Calculated properties

[DD-PBE0 on HSE06 geometries] alpha-Al2O3, vacancy-yttrium pair (VO–YAl), charge +1, spin 1/2, about C1 symmetry, nucleus: Y with 9 O at 2.07 to 3.04 Å, part of the defect, 3.06 Å from the atom with the most spin: Voronoi atomic spin population ρ = 0.237 electrons